Calculated properties

With PBE+D3(BJ), we obtain for In6TeSe2S3 (Cm) (-3.6% uniaxial strain along [100], other dimensions held) a hole conductivity effective mass (directional harmonic mean) of 0.204 mₑ, an energy relative to the unstrained structure of 7.963 meV atom⁻¹ and a uniaxial stress (tension positive) of -2.519 GPa.